DFT results

Calculations on tetragonal AgGaI4 (space group I-4) with MACE-MPA-0 (machine-learned potential) (remark: without LO-TO splitting) yield a highest phonon wavenumber at q = 0 (without LO–TO splitting) of 200 cm⁻¹. Calculations on Co2MnIn (space group Fm-3m) with PET-OMat-S (machine-learned potential) (remark: without LO-TO splitting) yield a highest phonon wavenumber at q = 0 (without LO–TO splitting) of 238 cm⁻¹.